DFT results

Calculations on Hf2Zr3N6 [P-3m1] with DFT-r2SCAN yield a magnetic moment of 0.00 μ_B/atom. With r2SCAN+U+rVV10, we obtain for CoPO2Cl3 [P21/c] an atomic volume of 20.0 Å³ per atom.